Simulation summary

Formula & Space group & Method & Resistivity rise at 300 K [% per K] & Resistivity at 77 K [μΩ cm] & Resistivity of 8nm wire along best of three axes at 300 K [μΩ cm] & Current weighted mean free path at 300 K [nm] & Drude lifetime at 300 K [fs] & Electronic thermal conductivity by Wiedemann Franz at 300 K [W/(m K)] \\
\hline
AgHf & P4/nmm, tetragonal & r²SCAN & 0.35 & 3.2 & 29 & 8.5 & 15 & 43 \\
NiAs-type nickel polonide & - & PBEsol + SOC & 0.35 & 4.2 & 38 & 6.2 & 9.9 & 34 \\